Simulation summary

[r2SCAN+rVV10] (111)-oriented cubic ThTe surface [Pm-3m], terminated by a half layer of Te, with Th beneath: tensile surface stress τ averaged over in-plane directions = 1.4 N/m
[r²SCAN] (10-11)-oriented hexagonal close-packed Ni surface, Ni-terminated, with Ni beneath: tensile surface stress τ averaged over in-plane directions = 1.9 N/m
[r²SCAN] (10-10)-oriented trigonal HfRu3Ga2 surface [P-3m1], RuGa-terminated, with HfRu beneath: tensile surface stress τ averaged over in-plane directions = 1.6 N/m
[r²SCAN] (130)-oriented orthorhombic SrCuScTe2S surface [Cmcm], Cu-terminated, with SrS beneath: tensile surface stress τ averaged over in-plane directions = 0.7 N/m
[r²SCAN] (100)-oriented AuCu3-type LaSn3 surface, terminated by a half layer of Sn, with LaSn beneath: tensile surface stress τ averaged over in-plane directions = 1.5 N/m
[r²SCAN] (112)-oriented tetragonal La2Au4Zn3Al surface [P-4m2], AuZn-terminated, with La2Au2ZnAl beneath: tensile surface stress τ averaged over in-plane directions = 0.9 N/m
[r²SCAN] (001)-oriented tetragonal ZrTa2N surface [P4/nmm], ZrN-terminated, with Ta beneath: tensile surface stress τ averaged over in-plane directions = 5.2 N/m
[r2SCAN+rVV10] (100)-oriented orthorhombic Sr5Ge2P6 surface [Pbam], terminated by a half layer of Sr, with P beneath: tensile surface stress τ averaged over in-plane directions = 0.7 N/m